compound; space group; functional; result
monoclinic C10H24BrN2NaO5; C2; r2SCAN+rVV10; "n(C 2p) per atom summed over filled states 2.8; C 2p-band center vs. VBM (occupied states) -5.18 eV; n(O 2p) per atom summed over filled states 4.8; O 2p-band center vs. VBM (occupied states) -2.62 eV; n(N 2p) per atom summed over filled states 2.4; N 2p-band center vs. VBM (occupied states) -6.03 eV"
monoclinic C6H16N6O10Zn; C2/c; r2SCAN+rVV10; "n(Zn 3d) per atom summed over filled states 10; Zn 3d-band center vs. VBM (occupied states) -3.78 eV; n(C 2p) per atom summed over filled states 1.8; C 2p-band center vs. VBM (occupied states) -6.14 eV; n(O 2p) per atom summed over filled states 4.8; O 2p-band center vs. VBM (occupied states) -3.44 eV"
monoclinic CH6N6O; P2_1/c; r2SCAN+rVV10; "n(C 2p) per atom summed over filled states 1.9; C 2p-band center vs. VBM (occupied states) -6.46 eV; n(H 1s) per atom summed over filled states 0.5; H 1s-band center vs. VBM (occupied states) -7.56 eV; n(O 2p) per atom summed over filled states 4.8; O 2p-band center vs. VBM (occupied states) -3.12 eV"
trigonal BaAgIrF6; P312; r2SCAN; "n(Ag 4d) per atom summed over filled states 10; Ag 4d-band center vs. VBM (occupied states) -1.67 eV; n(Ba 5p) per atom summed over filled states 5.9; Ba 5p-band center vs. VBM (occupied states) -12.08 eV; n(Ir 5d) per atom summed over filled states 6.9; Ir 5d-band center vs. VBM (occupied states) -1.74 eV"